Simulation summary

At the LDA level, a (110)-oriented surface of tetragonal Rh<sub>4</sub>VMg<sub>3</sub> (P4/mmm) (film thickness 4.3 Å) shows a density of states within about 0.2 eV of the Fermi level of 0.804 states/eV per atom and a largest spin moment on one atom of 0.001 μB.